Computed values

Within HISS, an O vacancy with added H near the interface of amorphous SiO2 on amorphous InGaZnO4 (5.6 Å into the amorphous SiO2 from interface 1) (remark: one site in one model; the passivant doesn't stay bonded at the defect; an unsure charge correction; its depth differs with its charge; the same calculation in HSE06 missed its lab check) is found to have a trap energy ET − EV for the +3/+1 transition, with respect to the a-InGaZnO4 valence band of 2.79 eV.